First-principles data

hybrid DFT (HSE06) run on MnCaBr4Cl2 in C2, no. 5 (remark: doubtful: it includes the strain energy of another functional's geometry) finished: formation energy referenced to the C2 phases of CaMnCl6 and CaMnBr6 = -2.684 meV atom⁻¹